tetragonal ScSiSe (P4/nmm); r2SCAN; total magnetic moment per atom 0.00 Bohr magnetons per atom